DFT results

When the reaction NH3* + Br* → NH2* + HBr* on Al-terminated Al3Ta(110) is calculated with RPBE//rev-vdW-DF2 (remark: a lower minimum lies just before the saddle), the activation barrier from the separately adsorbed reactants is 1.47 eV.

When the reaction Ru(MeCp)* + O* → Ru* + cyclo[C(CH3)(O)CHCHCHCH]* on Ru(0001) is calculated with r2SCAN+rVV10//rev-vdW-DF2 (remark: the same calculation in rev-vdW-DF2 missed its lab check; only an estimate, as no saddle converged), the activation barrier from the separately adsorbed reactants is 1.73 eV.

We ran rev-vdW-DF2 on the reaction Mo(CH2CHCH2)2* + O* → Mo(CH2CHCH2)* + CH2CH(CH2)O* on Mo(110) (remark: this method missed its lab check; only an estimate, as no saddle converged) and found that its activation barrier from the separately adsorbed reactants is 2.70 eV.

We ran r2SCAN+rVV10//rev-vdW-DF2 on the reaction of adsorbed Ta(NH)Cl2 with adsorbed H to form adsorbed Ta(NH)Cl and HCl on the N-terminated (10-11) surface of ε-TaN (remark: the same calculation in rev-vdW-DF2 missed its lab check; a lower path, on which other bonds change too, may exist; the barrier may be far too high, as the path may not begin at the reactant's lowest pose; the saddle is mainly another motion than the bond's breaking; a reactant or product has no intact minimum) and found that its activation barrier from the separately adsorbed reactants is 3.92 eV.

We ran optB88-vdW//rev-vdW-DF2 on hydrogen abstraction from HCOOH* by hfac* yielding HCOO* and Hhfac* on the (211) face of iridium (Hhfac: hexafluoroacetylacetone (enol), hfac: hexafluoroacetylacetonate) (remark: the same calculation in rev-vdW-DF2 missed its lab check) and found that its activation barrier from the separately adsorbed reactants is 0.36 eV.

We ran optB88-vdW//rev-vdW-DF2 on the CH3CH2C(O)CHCHCHCH + O → CH3CHC(O)CHCHCHCH + OH reaction with all species adsorbed on Ni(111) (remark: the same calculation in rev-vdW-DF2 missed its lab check; the barrier may be too low, as DFT didn't follow the whole path) and found that its activation barrier from the separately adsorbed reactants is 0.81 eV.

We ran RPBE//rev-vdW-DF2 on the surface step Cu(CH3)* + H* → Cu* + CH4* on the Cu(111) surface (remark: the saddle is only one stage's, and another may be higher; DFT didn't follow the whole path) and found that its activation barrier from the separately adsorbed reactants is 0.78 eV.

We ran optB88-vdW//rev-vdW-DF2 on the CH3C(O)O + O → CH2C(O)O + OH reaction with all species adsorbed on Co(0001) (remark: the same calculation in rev-vdW-DF2 missed its lab check) and found that its activation barrier from the separately adsorbed reactants is 1.40 eV.

We ran r2SCAN+rVV10//rev-vdW-DF2 on the reaction Ti(N(CH3)2)2(NH)* + H* → Ti(N(CH3)2)(NH)* + HN(CH3)2* on N/Ti-terminated TiN(100) (remark: the same calculation in rev-vdW-DF2 missed its lab check; the saddle is only one stage's, and another may be higher; DFT didn't follow the whole path) and found that its activation barrier from the separately adsorbed reactants is 1.66 eV.

We ran rev-vdW-DF2 on the bimolecular surface step RhF5(ad) + Al(CH3CH(CH2)CH3)3F(ad) → Rh(CH3CH(CH2)CH3)F5(ad) + Al(CH3CH(CH2)CH3)2F(ad) on the Al/Rh-terminated (110) facet of RhAl (remark: this method missed its lab check; a lower path, on which other bonds change too, may exist; only an estimate, as no saddle converged; a reactant or product has no intact minimum) and found that its activation barrier from the separately adsorbed reactants is 2.23 eV.

When the surface step MoF6* + SiH3* → MoF5* + SiH3F* on the silicon-terminated (110) face of Mo3Si is calculated with rev-vdW-DF2 (remark: this method missed its lab check; DFT didn't follow the whole path; further bonds break past the saddle), the activation barrier from the separately adsorbed reactants is 0.51 eV.

When the reaction Rh(C2H4)2(acac)* + H* → Rh(C2H4)2* + Hacac* on Rh(211) (Hacac: acetylacetone (enol), acac: acetylacetonate) is calculated with r2SCAN+rVV10//rev-vdW-DF2 (remark: the same calculation in rev-vdW-DF2 missed its lab check; only an estimate, as no saddle converged; the slab's lower magnetic state isn't used), the activation barrier from the separately adsorbed reactants is 1.47 eV.

When the surface step NbF5* + SiH3* → NbF4* + SiH3F* on the silicon-terminated (10-12) face of NbSi2 is calculated with rev-vdW-DF2 (remark: this method missed its lab check; the saddle is only one stage's, and another may be higher; a lower path, on which other bonds change too, may exist; DFT didn't follow the whole path), the activation barrier from the separately adsorbed reactants is 0.84 eV.

When the reaction of adsorbed AlH(CH3)2F with adsorbed TiF3 to give adsorbed Ti(CH3)F3 and adsorbed AlH(CH3)F on Al-terminated γ-TiAl(110) is calculated with rev-vdW-DF2 (remark: this method missed its lab check; the barrier may be too low, as DFT didn't follow the whole path), the activation barrier from the separately adsorbed reactants is 0.36 eV.

When the surface step Al(CH3)3F* + RuF4* → Al(CH3)2F* + Ru(CH3)F4* on the aluminum-terminated (100) face of RuAl is calculated with r2SCAN+rVV10//rev-vdW-DF2 (remark: the same calculation in rev-vdW-DF2 missed its lab check; the barrier may be too low, as DFT didn't follow the whole path; only an estimate, as no saddle converged), the activation barrier from the separately adsorbed reactants is 1.15 eV.

When the reaction CoHCl* + H* → CoCl* + H2* on the Al/Co-terminated CoAl(110) surface is calculated with r2SCAN+rVV10//rev-vdW-DF2 (remark: the same calculation in rev-vdW-DF2 missed its lab check; the energy of spin polarization is rev-vdW-DF2's; the program warned about an electronic state; may be too high, as its change with spin is borrowed; only an estimate, as no saddle converged; the slab's lower magnetic state isn't used; the top lies below the separated reactants or products), the activation barrier from the separately adsorbed reactants is 1.03 eV.